Calculated properties

In-site-doped InP (F-43m) with 3.1×10²⁰ Pb atoms per cm³ (1.56% of that sublattice), periodic array of neutral dopants, at the undoped r2SCAN+rVV10 lattice, no spin-orbit coupling | r2SCAN (remark: not checked against measurements) | calculated mean energy of the majority-spin Pb s level in the gap (above the valence band edge): 1.03 eV | calculated bottom of the majority-spin Pb s level in the gap (above the valence band edge): 0.95 eV | calculated top of the majority-spin Pb s level in the gap (above the valence band edge): 1.08 eV | filling of the majority-spin Pb s level in the gap: 95 % | share on Pb of the majority-spin Pb s level in the gap: 26 %